Computed values

At the HSE06 level, N on O's site near the interface of amorphous Al2O3 on β-Ga2O3(-201) (1.1 Å into the β-Ga2O3 from interface 1) (remark: one site in one model; this method missed its lab check) shows a (+1/0) charge-state transition level above the valence-band edge of β-Ga2O3 of 1.60 eV and a (0/-1) charge-state transition level above the valence-band edge of β-Ga2O3 of 2.96 eV.
According to HISS, an O vacancy near the interface of amorphous SiO2 on β-Ga2O3(-201) (1.2 Å into the β-Ga2O3 from interface 2, at a site bonded to 3 Ga + 1 Si) (remark: one site in one model; a metastable level in HSE06; the same calculation in HSE06 missed its lab check) has a (+1/0) charge-state transition level above the valence-band edge of β-Ga2O3 of 3.58 eV.